First-principles data

| Crystal | Symmetry | System | Method | Calculated VBM–CBM gap [eV] |
|---|---|---|---|---|
| barium silver silicide (BaAg2Si2) | No. 139 | +2% (110) biaxial strain | HSE06 hybrid DFT | 0.00 |
| calcium niobium oxide (CaNbO3) | No. 140 | - | DFT (PBEsol) | 0.00 |
| gallium aluminum phosphide (Ga3AlP4) | No. 25 | - | r²SCAN+D3(BJ) | 1.89 |
| Cs2RbPF6 | No. 225 | lattice fixed to that of Cs2RbAsF6 | HSE12s+SOC | 5.18 |